K2CuAs (Cmcm) was studied in DD-r2SCANH with spin-orbit coupling, where its DD-r²SCANH direct–fundamental gap difference E_g,dir − E_g equals 0.13 eV.

Within DD-r2SCANH with spin-orbit coupling, KBaNbO4 (Pna21) is found to have a DD-r²SCANH direct–fundamental gap difference E_g,dir − E_g of 0.00 eV.

Cd2SbI (I-42d) was studied in DD-r2SCANH with spin-orbit coupling, where its DD-r²SCANH direct–fundamental gap difference E_g,dir − E_g equals 0.00 eV.

LiYS2 (R-3m) was studied in DD-r2SCANH with spin-orbit coupling, where its DD-r²SCANH direct–fundamental gap difference E_g,dir − E_g equals 1.14 eV.

chalcopyrite CuAlSe2 was studied in DD-r2SCANH with spin-orbit coupling, where its DD-r²SCANH direct–fundamental gap difference E_g,dir − E_g equals 0.00 eV.

Within DD-r2SCANH with spin-orbit coupling, Ruddlesden-Popper Sr2TiO4 (I4/mmm) is found to have a DD-r²SCANH direct–fundamental gap difference E_g,dir − E_g of 0.16 eV.

Within DD-r2SCANH with spin-orbit coupling, K2ZrP2 (Ibam) is found to have a DD-r²SCANH direct–fundamental gap difference E_g,dir − E_g of 0.02 eV.

Within DD-r2SCANH with spin-orbit coupling, Cu3Ga3SiSe8 (P-4) is found to have a DD-r²SCANH direct–fundamental gap difference E_g,dir − E_g of 0.00 eV.